Calculated properties

crystal; symmetry; system; theory; remark; result
CaCu11Si; P-1; neutral Cu vacancy (next to 1 Ca, 12 Cu and 1 Si), 26-atom cell; DFT-r2SCAN; -; density of states N(E) averaged over approximately EF ± 0.4 eV 0.312 states/eV per atom
FeB4; P63/mmc; -; DFT-r2SCAN; -; "density of states N(E) averaged over approximately EF ± 0.4 eV 0.267 states/eV per atom; spin polarisation in the vicinity of the Fermi level -21.49 %"
Hf3NbAl2C2; P3m1; neutral vacant Hf site (Va_Hf) (site 3 of 3), supercell size: 32 atoms; DFT-PBEsol; -; density of states N(E) averaged over approximately EF ± 0.4 eV 0.517 states/eV per atom
Sc6BiO12; R-3; -; HSEsol; -; density of states N(E) averaged over approximately EF ± 0.4 eV 0.425 states/eV per atom
HfTaAg; P4/nmm; -; AM05; -; density of states N(E) averaged over approximately EF ± 0.4 eV 0.817 states/eV per atom
YbPdPb; P-62m; Au on the Pd site (Au_Pd) (next to 3 Pb and 6 Yb), x_Au = 5.56%; DFT-PBEsol; doubtful: the average over energy may be far from the value at the Fermi level itself, and can even change the other way; density of states N(E) averaged over approximately EF ± 0.4 eV 4.338 states/eV per atom
D019 Co3Pt; P63/mmc; -; DFT-HSE06; doubtful: the run may have ended in a false, metastable or unconverged electronic or spin state; "density of states N(E) averaged over approximately EF ± 0.4 eV 0.418 states/eV per atom; spin polarisation in the vicinity of the Fermi level -57.18 %; maximum local spin moment 2.180 μ_B"
Pt3SSe3Te2; Cm; neutral Se antisite on the Te site (Se_Te) (site 1 of 2), supercell size: 27 atoms; r2SCAN+D3(BJ); -; density of states N(E) averaged over approximately EF ± 0.4 eV 0.216 states/eV per atom
Ta3FeCo7Sn; R3m; -; DFT-PBEsol; -; "density of states N(E) averaged over approximately EF ± 0.4 eV 1.258 states/eV per atom; spin polarisation in the vicinity of the Fermi level -22.23 %; maximum local spin moment 1.604 μ_B; Ta3Fe8Sn–Ta3Co8Sn mixing energy (R3m endmembers as reference) 1.777 meV atom⁻¹"
MgNbPt2; P4/mmm; -; vdW-DF3-opt2; -; density of states N(E) averaged over approximately EF ± 0.4 eV 0.432 states/eV per atom
CoPt4Ni3Si8; Pm; -; DFT-r2SCAN; -; density of states N(E) averaged over approximately EF ± 0.4 eV 0.242 states/eV per atom
Pd3Au7; C2/m; neutral Au antisite on the Pd site (Au_Pd) (next to 10 Au and 2 Pd), supercell size: 30 atoms; BEEF-vdW; -; density of states N(E) averaged over approximately EF ± 0.4 eV 0.352 states/eV per atom
Zr7P4; P-1; -; r2SCAN+D3(BJ); -; density of states N(E) averaged over approximately EF ± 0.4 eV 0.611 states/eV per atom
Sn4S3Se2Te3; P3m1; neutral vacant Sn site (Va_Sn) (site 2 of 4), supercell size: 36 atoms; HSE06+D3(BJ); -; density of states N(E) averaged over approximately EF ± 0.4 eV 0.108 states/eV per atom
Ni3PdAu3In2; Cm; -; HSEsol; -; "density of states N(E) averaged over approximately EF ± 0.4 eV 0.325 states/eV per atom; Pd4Au3In2–Ni4Au3In2 mixing energy (C2/m endmembers as reference) 21.49 meV atom⁻¹"
IrNi2AgO6; R3; -; DFT (LDA); -; "density of states N(E) averaged over approximately EF ± 0.4 eV 0.748 states/eV per atom; spin polarisation in the vicinity of the Fermi level -7.37 %; maximum local spin moment 0.748 μ_B"